Calculated properties

optB88-vdW gives Ti2NbCu6 in P6/mmm a density of states within about 0.2 eV of the Fermi level of 0.581 states/eV per atom. MACE-MPA-0 (machine-learned potential) gives YRhPtPd in Pmmm a bulk modulus of 138 GPa.